Calculated properties

Compound & Space group & Functional & Atomic volume [Å^3/atom] \\
\hline
Y₃Ni₂Ge₃ & Cmcm & r²SCAN & 19.0 \\